## one adsorbed Cu atom on a (0001)-oriented Ti substrate compressed by 1.5% along both in-plane directions
PBEsol results
remark: the program warned about an electronic state
distance to the nearest Ti atom (at its lowest site): 2.51 Å
height above the clean surface's outermost atom (at its lowest site): 1.79 Å
magnitude of its Hirshfeld spin moment (at its lowest site): 0.02 μB

## one adsorbed F atom on the bare (100) surface of TiN
r2SCAN+rVV10 results
distance to the nearest Ti atom (at its lowest site): 1.81 Å
height above the clean surface's outermost atom (at its lowest site): 1.97 Å
Bader charge (at its lowest site): -0.69 e
magnitude of its Hirshfeld spin moment (at its lowest site): 0.00 μB